Computed values

hexagonal Mn3 Si1 Ta2(101̄0) surface in No. 194, slab thickness = 8.3 Å / PBEsol / average distance from each atom to its closest neighbor 2.454 angstrom / vertical distance between the film's topmost and bottommost nuclei 7.292 angstrom / shortest interatomic distance d_min 2.105 angstrom
cubic Ag1 In1 Sn1(110) surface in No. 216, slab thickness = 9.3 Å / r²SCAN / average distance from each atom to its closest neighbor 2.861 angstrom / vertical distance between the film's topmost and bottommost nuclei 7.175 angstrom / shortest interatomic distance d_min 2.813 angstrom
tetragonal S2 Sn1(110) surface in No. 122, slab thickness = 6.1 Å / HSE06 / average distance from each atom to its closest neighbor 2.423 angstrom / vertical distance between the film's topmost and bottommost nuclei 3.524 angstrom / shortest interatomic distance d_min 2.373 angstrom
LaRu2NiGa4 in R-3m, (10-10) surface, 6.0 Å film / r²SCAN / average distance from each atom to its closest neighbor 2.502 angstrom / vertical distance between the film's topmost and bottommost nuclei 5.019 angstrom / shortest interatomic distance d_min 2.361 angstrom
rhombohedral Mo4 Ti1(0001) surface in No. 166, slab thickness = 18.1 Å / r²SCAN / average distance from each atom to its closest neighbor 2.636 angstrom / vertical distance between the film's topmost and bottommost nuclei 16.75 angstrom / shortest interatomic distance d_min 2.461 angstrom
triclinic Re1 Se1 Te1 in No. 2, 2D slab, 1-layer-thick film / HSE06+D3 / average distance from each atom to its closest neighbor 2.515 angstrom / thickness between the outermost atoms 3.743 angstrom / a-axis lattice constant 6.762 angstrom / length of lattice vector b 6.954 angstrom
tetragonal Ru1 V8(110) surface in No. 139, slab thickness = 6.3 Å / r²SCAN / average distance from each atom to its closest neighbor 2.536 angstrom / vertical distance between the film's topmost and bottommost nuclei 4.176 angstrom / shortest interatomic distance d_min 2.523 angstrom
cubic Al2 O1 Y6(111) surface in No. 225, slab thickness = 10.9 Å / r²SCAN / average distance from each atom to its closest neighbor 2.584 angstrom / vertical distance between the film's topmost and bottommost nuclei 8.452 angstrom / shortest interatomic distance d_min 2.360 angstrom
trigonal Nb2 Ta6 Ti1(112̄0) surface in No. 164, slab thickness = 4.6 Å / r²SCAN / average distance from each atom to its closest neighbor 2.668 angstrom / vertical distance between the film's topmost and bottommost nuclei 2.227 angstrom / shortest interatomic distance d_min 2.664 angstrom
orthorhombic Au3 Sb2(010) surface in No. 55, slab thickness = 8.4 Å / r²SCAN / average distance from each atom to its closest neighbor 2.644 angstrom / vertical distance between the film's topmost and bottommost nuclei 7.371 angstrom / shortest interatomic distance d_min 2.631 angstrom
hexagonal Sc3 Si2 Zn4(101̄0) surface in No. 189, slab thickness = 11.1 Å / r²SCAN / average distance from each atom to its closest neighbor 2.597 angstrom / vertical distance between the film's topmost and bottommost nuclei 10.18 angstrom / shortest interatomic distance d_min 2.490 angstrom
monoclinic Pt1 Ta5(110) surface in No. 12, slab thickness = 6.3 Å / r²SCAN / average distance from each atom to its closest neighbor 2.652 angstrom / vertical distance between the film's topmost and bottommost nuclei 4.876 angstrom / shortest interatomic distance d_min 2.603 angstrom